First-principles data

We ran one-shot HSE06 on r2SCAN+rVV10 orbitals and geometries on an unsupported ($\bar{1}$11) nanosheet comprising 6 cationic layers of m-ZrO$_{2}$ (P21/c) (1 Zr of the outermost cation layer replaced by Zn, with 1 O vacancy, per 44 Å² cell, no adsorbates) (remark: the same calculation in r2SCAN+rVV10 missed its lab check) and found that its segregation energy relative to the film centre, negative if favourable is -1.730 eV per Zn.
When a free-standing (110) film of 6 cation layers cut from rutile (P42/mnm) TiO2 (2×1 cell, bare, doped with 1 Zn for Ti and 1 O vacancy per 38 Å² cell, dopants in the second cation layer) is calculated with r2SCAN+rVV10 (remark: this method missed its lab check), the segregation energy relative to the film centre, negative if favourable is 0.277 eV per Zn.